Calculated properties

Formula & Symmetry & Method & Result \\
\hline
Cu(OH)F & Pc & r2SCAN+rVV10 & energy relative to competing phases 16 meV per atom \\
Ho$_{5}$Ni$_{3}$Be & C2/m & DFT (r2SCAN) & energy relative to competing phases 29 meV per atom; density of states at the Fermi energy 0.71 per eV per atom \\